Simulation summary

At the r2SCAN+rVV10 level, the polar Pca2₁ phase of HfO₂ with 12.5 cat.% Ti ((111) film, +2% biaxial strain, one Hf₂₈Ti₄O₆₄ SQS) shows an ECN(Ti) of 5.5, a mean interatomic distance from Ti to its bonded neighbors of 1.983 angstrom, an ECN(Hf) of 6.5, a mean interatomic distance from Hf to its bonded neighbors of 2.127 angstrom, an ECN(O) of 3.2 and a mean interatomic distance from O to its bonded neighbors of 2.106 angstrom.

At the PBEsol on HSE06 geometries level, a substitutional Cr impurity at the Si site in beta-N₄Si₃ (charge +1, spin 1/2, about Cs symmetry, nucleus: Si with 4 N at 1.72 to 1.76 Å, 2.96 Å from the atom with the most spin, mean of 2 alike) (remark: the isotropic part lacks core polarization) shows a ²⁹Si a_iso of -22.9 MHz and an anisotropic ²⁹Si hyperfine constant b (A∥ = a + 2b) of -2.03 MHz.

According to r²SCAN, S substituting for Sc at the metastable form of the coincidence interface of Al3Sc(111) with N-terminated wurtzite AlN(000-1) (1 solute per 1.16 nm², 4:13 surface unit cell match, twist angle 13.9°, AlN strain 3.2% and 3.2%) (remark: this method missed its lab check; an idealized interface, with no sites tried inside the AlN; the clean interface may be only metastable; the conductor would break within itself first; the fracture surfaces are metastable) has a ΔW_sep per solute atom (Rice-Wang), solute on the Al₃Sc fracture surface, negative for embrittlement of -0.76 eV and a change in work of separation per unit area, solute on the Al₃Sc fracture surface of -0.11 J/m².

According to r2SCAN+rVV10//rev-vdW-DF2, C₂H₂* dissociation to 2 CH* on the Si/Ti termination of Ti₅Si₃(0001) (remark: the same calculation in rev-vdW-DF2 missed its lab check; the saddle has no imaginary mode on a rigid slab; run without spin, with rev-vdW-DF2's change with spin added; the program warned about an electronic state; the barrier may be too low, as DFT didn't follow the whole path) has a TS energy vs. gas-phase reactant of -2.74 eV.

At the ωB97X-D3(BJ) level, the gas-phase adduct of ScCl₃ with SiHCl₃ preceding the silylation step that forms Sc(SiCl₃)Cl₂ and HCl (2S+1 = 1) shows a relative entropy at 298 K and 1 bar (vs. separated reactants) of -150.7 J/(mol K), a scandium–chlorine interatomic distance for the additional bond joining the reactants of 2.60 angstrom, an order of the additional scandium-chlorine bond between the two reacting species from Mayer analysis of 0.38 and a net Hirshfeld charge on the first reactant moiety of -0.30 e.

According to PBEsol, cleavage through a sheet of Ru on Co sites in the (0001) plane of Co [P63/mmc] (4.78 Ru per nm² or 1 per 4 primitive cells of the plane, neutral cell, cut between atomic planes 1.98 Å apart, with Ru in the crystal before cleaving) has a Bader charge on Ru of -0.21 e, a shortest ruthenium-cobalt distance of 2.457 angstrom, an atomic magnetic moment of ruthenium of 0.10 μB and a length increase ΔL perpendicular to the sheet of 0.05 angstrom.

At the scalar-relativistic LDA level, an isolated pair of neutral Kr and Ag atoms (lowest electronic state found, relative to the separate atoms) (remark: not checked against measurements) shows an energy relative to the separated atoms at R = 0.3 Å of 10161.8 eV, an energy relative to the separated atoms at R = 0.35 Å of 6873.7 eV, an energy relative to the separated atoms at R = 0.4 Å of 4880.0 eV, an energy relative to the separated atoms at R = 0.45 Å of 3438.7 eV, an energy relative to the separated atoms at R = 0.5 Å of 2468.0 eV and an energy relative to the separated atoms at R = 0.6 Å of 1381.5 eV.

According to r2SCAN + T-matrix and Boltzmann transport, a substitutional C impurity at the O site in MgO [Fm3̄m, No. 225] (neutral defect with 2 unpaired electrons) (remark: this method missed its lab check; leaves out scattering by the defect's spin or reorientation; the change in the bonds probably reaches beyond the atoms calculated) has a phononic thermal conductivity at 300 K with 1 × 10¹⁷ defects per cubic centimeter of 53.8 W m⁻¹ K⁻¹, a lattice thermal conductivity at 300 K for a defect concentration of 1 × 10¹⁸ cm⁻³ of 53.7 W m⁻¹ K⁻¹, a phonon contribution to the thermal conductivity at 300 K with 1 × 10¹⁹ defects per cm³ of 52.6 W m⁻¹ K⁻¹, a phonon thermal conductivity at 300 K and a defect density of 1 × 10²⁰ cm⁻³ of 44.9 W m⁻¹ K⁻¹ and a κ_lat(300 K) at a defect concentration of 1×10²¹ cm⁻³ of 24.6 W m⁻¹ K⁻¹.

At the HSE06 ΔSCF on r2SCAN geometries level, a Zn–Bi defect pair (Zn_Si–Bi_Si) in diamond cubic Si [Fd3̄m, No. 227] (charge -1, atom: Bi with 3 Si at 2.62 Å and 1 Zn at 2.65 Å, part of the defect) (remark: such values missed their lab check, which had only other elements; one k-point can split like atoms by about 0.3 eV; the frozen core may make Bi's shifts too large) shows a Bi 4f core-level binding energy shift relative to substitutional Bi on the Si site in charge state +1 of -1.09 eV.

At the LAK + Boltzmann transport with a constant mean free path level, PbTaSe2 [P-6m2] (r2SCAN structure) (remark: not checked against measurements; the lattice has imaginary phonons at 295 K in one or more functionals) shows a relative resistivity change in a transverse magnetic field (orbital effect, averaged over three axes, B times mean free path of 100 T nm) of 0.50 %, a relative resistivity change in a transverse magnetic field (orbital effect, averaged over three axes, B times mean free path of 1000 T nm) of 19 %, an orbital Δρ/ρ (B ∥ I, three-axis average, Bℓ = 100 T nm) of 0.12 % and an orbital Δρ/ρ (B ∥ I, three-axis average, Bℓ = 1000 T nm) of 1.5 %.

According to r²SCAN, a substitutional Hf impurity at the Al site in α-Al₂O₃ (defect charge of +1) has a Hf off-centering distance d_off of 0.11 angstrom.

At the r²SCAN level, the bcc Mo Σ3 (112)[11̄0] coherent twin boundary with W at the boundary (substitutional at Mo site, 1.37 solute atoms/nm²) (remark: the solute's site lies off the boundary plane) shows a minimum W-Mo internuclear distance of 2.73 angstrom, a Bader charge on the tungsten solute of -0.17 e and an extra boundary-normal displacement of the grains compared with the clean boundary (positive = expansion) of 0.00 angstrom.

At the r2SCAN with half a core hole level, an O atom (neighbours Zn at 2.02 Å (which has 4 O), Zn at 2.04 Å (4 O), Zn at 2.05 Å (4 O), In at 2.20 Å (5 O); 2.07 Å from the defect) at an O vacancy (charge +2; the missing O was bonded to 1 In and 3 Zn; nearest metals Zn at 1.9 Å, In at 2.6 Å, Zn at 2.7 Å, Zn at 2.7 Å and Zn at 3.1 Å) in amorphous In-Zn oxide (In:Zn = 1:3) (1 eV broadening, energy scale calibrated to ZnO's measured peak) (remark: such values missed their lab check; a learned potential made the glass) shows an oxygen K-edge photoabsorption onset (defined by σ reaching 0.25 Mb) of 531.31 eV, an E_centroid (O K-edge XAS, 528–548 eV) of 538.38 eV, an O K-edge XAS peak position (1st of 3 peaks) of 533.6 eV, an O K-edge photoabsorption peak location (no. 2 of 3) of 536.6 eV and a hν at O K-edge XAS peak 3 of 3 of 543.4 eV.

At the B2GP-PLYP-D3(BJ)//ωB97X-D3(BJ) level, the gas-phase dissociative electron attachment e⁻ + InH2(NEtMe) → InH(NEtMe)⁻ + H (remark: not checked against measurements) shows a thermodynamic threshold energy at 0 K of 1.32 eV.

According to rev-vdW-DF2//r2SCAN+rVV10, the reaction AlCl3(g) + H* → AlCl2* + HCl(g) (exchange with a surface group; the molecule's Cl atom bonds to the surface group's H atom, and the rest of the molecule stays on the surface) at a surface Al atom on hydrogen-covered AlN(0001) (0.75 ML H coverage, 1.00 nm² surface cell) (remark: not checked against measurements; a higher saddle may lie on the way; a lower path may exist; the barrier may be largely the molecule's release from another site) has an activation barrier relative to the adsorbed state of 2.69 eV, an energy of the transition state above the separated reactants of -0.10 eV and a reverse reaction barrier relative to the adsorbed product state of 0.59 eV.

At the r²SCAN level, CoSi₂ [Fm3̄m, No. 225] (C1 fluorite lattice, compression ∥ [111], all other σij = 0) (remark: not checked against measurements; in r2SCAN an instability sets in before the peak) shows a compressive σ_ideal (Cauchy stress, first peak) of 72.2 GPa, an engineering compression strain ε_peak corresponding to the peak stress of 19.7 % and a normalised ideal strength σid/E of 0.272.

At the rev-vdW-DF2//r2SCAN+rVV10 level, the reaction N-H* + SiH4 → N-SiH3* + H2 on a-Si₂N₂O surface with 1.7 NH₂ nm⁻², 3.4 OH nm⁻² and 3.4 NH nm⁻² (A = 1.18 nm² per cell) (remark: not checked against measurements; its edge-sharing tetrahedra may be unusually reactive; one patch of a glass that a learned potential made; the slab has a lower form) shows a reaction energy from the separated reactants to the adsorbed products of -0.46 eV, an E(separated products) − E(separated reactants) of -0.42 eV and a gaseous product desorption energy of 0.04 eV.

At the harmonic transition-state theory on RPBE//rev-vdW-DF2 level, cyclo[C(CH₂CH₃)CH₂CH₂CH₂CHCH]* → cyclo[C(CH₂CH₃)CH₂CH₂CHCHCH]* + H* on Ru(0001) shows a log10(k1/s⁻¹), forward step, T = 200 °C of 9.4, a log10(k1/s⁻¹), forward step, T = 300 °C of 10.1, a log10(k1/s⁻¹), forward step, T = 400 °C of 10.7 and a log10 of the reverse rate coefficient in s⁻¹ per surface site at 300 °C, for unit coverages of the reacting species of 6.7.

According to HSE06, F adatom on free-standing monolayer GaSe (remark: the same atoms are lower as another defect; not checked against measurements) has a ΔHf(q = 0) vs F₂ gas of -1.43 eV.

According to optB86b-vdW on r2SCAN geometries, vacancy-mediated Na diffusion in Si₂Ta [P6₂22, No. 180] (at a Si lattice site with a paired Si vacancy, rich limits bounded by the pure elements or by spontaneously forming vacancies, no competing compounds included) (remark: the same calculation in r2SCAN missed its lab check; diffusion in real samples may be far faster) has a diffusion activation energy at the equilibrium vacancy concentration under Ta-rich conditions of 2.12 eV and a diffusion activation energy at the equilibrium vacancy concentration under Si-rich conditions of 2.80 eV.

At the optB88-vdW//rev-vdW-DF2 level, NiCp2 adsorbed on Ni/Si-terminated NiSi(111) (remark: the same calculation in rev-vdW-DF2 missed its lab check) shows a surface binding energy of the adsorbate, Eb (negative if bound) of -1.91 eV and an energy of formation from Ni(s), CH₄(g) and H₂(g) of 10.96 eV.

At the ωB97M-V/C-PCM//B3LYP-D4 level, the solution-phase reaction HF + Si(OH)₂(OSiH₃)₂ → H₂O + SiF(OH)(OSiH₃)₂ (solvent: water) (un-ionized molecules at 1 M in pure water, without explicit solvation) (remark: checked against only a few measurements) shows a free energy of reaction ΔGr (T = 25 °C) of -28.4 kJ/mol.

According to r²SCAN, wurtzite ZnO with Se on 2.08% of the anion sites (stress-free, Zn48O47Se cell) (remark: the same calculation in r2SCAN+rVV10 missed its lab check) has an εxx^∞ (x ⊥ c) of 4.43 and a high-frequency relative permittivity ε∞ along c of 4.51.

At the B3LYP-D4/C-PCM with 12 explicit outer waters level, aqueous [Ni(OH)4(H2O)]²⁻ (square pyramidal, triplet) shows a Ni–O(H) bond length (avg.) of 2.028 angstrom, a mean nickel–oxygen distance for inner-sphere water ligands of 2.187 angstrom, a number of hydrogen bonds accepted from the solute by outer-shell water molecules of 3 and a no. of H-bonds accepted from outer H₂O of 9.

According to HSE06, a substitutional Pd impurity at the Ga site in β-Ga₂O₃ (most stable geometry for each charge state) (remark: not checked against measurements) has a relaxation volume of the defect with charge 0 of 4.3 Å^3.

According to LAK on r2SCAN geometries, an O atom (bonded to 4 In; 3.50 Å from the defect) at an O vacancy (charge +2; the missing O was bonded to 4 In; nearest metals In at 2.1 Å, In at 2.4 Å, In at 2.5 Å, In at 2.6 Å and Zn at 3.7 Å) in a-In–Ga–Zn–O with cation ratio In:Ga:Zn = 5:1:3 (remark: such values missed their lab check; a learned potential made the glass) has a ¹⁷O quadrupolar coupling constant C_Q of -0.63 MHz.

At the HSE06 level, interstitial Zr in 4H-SiC [P63mc] (in the lowest form on its migration path) (remark: not checked against measurements) shows a relaxation volume of the defect with charge 0 of 22.4 Å^3.

According to r²SCAN, nitrogen substituting for oxygen in amorphous indium zinc oxide with In:Zn = 1:2 (at the oxygen site bound to zinc at 1.96 and 2.03 Å and to indium at 2.06 and 2.46 Å prior to defect formation) (remark: a learned potential made the glass; not checked against measurements, and a related check on crystals missed; a single hole may be bound too weakly; one site in one model) has a correlation energy U of 0.16 eV.

According to r²SCAN, a Ga atom (bonded to 4 O; 2.69 Å from the defect) at an O vacancy holding one H (charge +1; as H on metal; the missing O was bonded to 1 In and 2 Ga; nearest metals Ga at 1.8 Å, In at 2.3 Å, Ga at 2.7 Å, In at 3.6 Å and In at 3.6 Å) in a-In–Ga–Zn–O with cation ratio In:Ga:Zn = 4:1:1 (remark: not checked against measurements; a learned potential made the glass; without the cell's charged background, about 0.2 eV higher per unit of positive charge; with the core hole its sign may differ) has an initial-state Ga 1s binding energy relative to the average for gallium in the defect-free film of 0.19 eV and a defect-induced initial-state shift in the Ga 1s binding energy of the same atom of 0.34 eV.

According to binary-encounter-Bethe (BEB) theory on Hartree-Fock orbitals with an ωB97M-V threshold, gaseous Hf(OMe)4(NHMe2) (name: (dimethylamine)tetramethoxohafnium) (remark: not checked against measurements; Hartree-Fock's electronic state may differ from DFT's) has a total ionization cross section at an incident electron energy of 10 eV of 0.245 Å², a total ionization cross section at an incident electron energy of 12 eV of 1.05 Å², a total ionization cross section at an incident electron energy of 15 eV of 3.35 Å², a total ionization cross section at an incident electron energy of 20 eV of 9.11 Å², a total ionization cross section at an incident electron energy of 30 eV of 18.5 Å² and a total ionization cross section at an incident electron energy of 50 eV of 27.1 Å².

At the r2SCAN on r2SCAN+rVV10 geometries level, a free-standing (011) film of 8 cation layers cut from polar orthorhombic (Pca21) ZrO2 (polar axis c, at -3% biaxial strain, with 1 × (OH⁻ added on the positive face and H⁺ added on the negative face) per 36 Å² cell) (remark: not checked against measurements; it may have no barrier to the lower form; sensitive to the arrangement of H; only metastable) shows an E_vac at the face with positive polarisation charge referenced to E_vac at the face with negative polarisation charge of 1.03 eV.

According to HSE06, a substitutional As impurity at the F site in fluorite CaF₂ (remark: a lower state may be missing; a charge may not be stable; the carriers may be the host's own; a further charge may be stable) has an upper limit of the stable charge-state range of 6 e.